Calculations on C10H8N2O6V2Zn (space group P-1, no. 2) with r2SCAN+rVV10 yield an exfoliation energy of the unrelaxed monolayer of 40.7 meV/Å², an interlayer distance in the bulk crystal of 9.71 Å and a shortest interatomic distance between layers of 2.23 Å.

With DFT-r2SCAN, we obtain for the (001) surface of Cd2SnSiP4 (space group I-4) (ending in half a plane of CdSn over 2 P, from the bulk band edges) an electron affinity χ of 3.04 eV.